According to DFT (PBEsol), a neutral Cl vacancy in Fr2AgInCl6 in Fm-3m (40-atom cell, from the pure elements) has a defect formation energy of 2.42 eV.
According to hybrid DFT (HSE06), a neutral V_Pt center (site 5 of 5) in Pt7Cu5 in Pmm2 (36-atom cell, Cu-rich) (remark: doubtful: it includes the strain energy of another functional's geometry) has a defect formation energy of 1.19 eV.
At the DFT (PBEsol) level, a neutral V_Zn center (next to 4 Al, 4 Ta and 4 Zn) in Ta2Zn3Al3 in Pmmm (32-atom cell, from the pure elements) shows a defect formation energy of 1.34 eV.
At the DFT (PBEsol) level, a neutral Al_Ni center in Hf4NiAl in I422 (24-atom cell, from the pure elements) shows a defect formation energy of 0.28 eV.
At the SevenNet-0 (machine-learned potential) level, a neutral V_Ge center (4-fold site) in La2Pd4InGe3 in P-4m2 (30-atom cell, from the pure elements) shows a defect formation energy of 1.11 eV.
At the r2SCAN+rVV10 level, a neutral H interstitial in BaP2O4H4 in Ccce (44-atom cell, from the pure elements) shows a defect formation energy of 2.66 eV.
According to DFT (LDA), a neutral V_O center (site 1 of 3) in BaBiBO4 in P-1 (28-atom cell, from the pure elements) (remark: doubtful: it includes the strain energy of another functional's geometry) has a defect formation energy of 6.01 eV.
According to rev-vdW-DF2, a neutral Nb_Mo center in NbMoSe4 in R3m (24-atom cell, from the pure elements) (remark: doubtful: it includes the strain energy of another functional's geometry) has a defect formation energy of -0.68 eV.